{"compound": "C4H10N16O8", "space_group": "P-1", "method": "r²SCAN+rVV10", "electron DOS mass mde [m0]": 7.1, "CB effective density of states at 300 K [per cm³]": 4.7e+20, "ΔE to next CB [eV]": 0.35, "hole effective mass [m0]": 13, "DOS effective mass m*_DOS (holes) [m0]": 9.8, "effective density of states at the valence band edge at 300 K [per cm³]": 7.7e+20}
{"compound": "TaOBr2Cl", "space_group": "C2/m", "method": "r²SCAN+rVV10", "electron DOS mass mde [m0]": 4.7, "CB effective density of states at 300 K [per cm³]": 2.6e+20, "ΔE to next CB [eV]": 0.01, "hole effective mass [m0]": 2.5, "DOS effective mass m*_DOS (holes) [m0]": 4.3, "effective density of states at the valence band edge at 300 K [per cm³]": 2.2e+20}